We ran DFT (PBEsol) on NbIr [P4/mmm] and found that its Debye temperature from elastic constants is 369.6 K. When AuPd2In [P-3m1] (on the lattice of AuAg2In) is calculated with DFT (PBEsol), the Debye temperature from elastic constants is 178.2 K. When ordered Si<sub>0.5</sub>Ge<sub>0.25</sub>Sn<sub>0.25</sub> [P-4m2] ((001) plane strained biaxially by +1%) is calculated with DFT (PBEsol), the Debye temperature from elastic constants is 369.8 K. When RbSnAs [P63mc] is calculated with DFT (PBEsol), the Debye temperature from elastic constants is 193.7 K.